Calculated properties

LAK on r²SCAN geometries run on amorphous InGaZnO4 of low density (5.53 g/cm³), O atom (bonded to 1 In and 2 Ga; 3.08 Å from the defect) at interstitial H (charge +1; as a hydroxyl; nearest metals Zn at 2.5 Å, Ga at 2.5 Å, Zn at 2.5 Å, Ga at 2.7 Å and Zn at 3.0 Å) (remark: such values missed their lab check; a learned potential made the glass) finished: C_Q(¹⁷O) = 5.09 MHz